formula & symmetry & functional & density [g/cm³] & energy above competing phases [meV/atom] & cohesive energy [eV/atom] \\
\hline
tellurium disulfide (TeS₂) & P3̄m1 & r2SCAN+rVV10 & 4.32 & 81 & 2.78 \\